First-principles data

LaScCu₂O₂Te₂ [P4mm] by AM05+U (remark: doubtful) -> harmonic mean of the directional hole effective masses 0.365 m0
rhombohedral CsLaTe$_{2}$ [R3m] by DFT-LDA -> harmonic mean of the directional hole effective masses 0.587 m0